We ran TASK on near-interface trivalent silicon (two Si back bonds, one O back bond), HfO2/SiO2 bilayer on Si(001) (0.5 Å inside the Si from interface 4, where its bottom (001) surface meets SiO2) (remark: one site in one model; one charge is only metastable; the same calculation in HSE06 failed its lab check) and found that its Fermi energy relative to the Si VBM at which charge states +1 and 0 are equally stable is -0.19 eV. When interstitial H near the interface of SiO2 on Si(001) under 1.5% biaxial compression (site in a-SiO2 at 5.7 Å from interface no. 1, bound to 1 O in the +1 state and to 1 Si in the -1 state) is calculated with TASK (remark: one site in one model; the same calculation in HSE06 missed its lab check), the Fermi energy relative to the Si VBM at which charge states +1 and -1 are equally stable is 0.53 eV.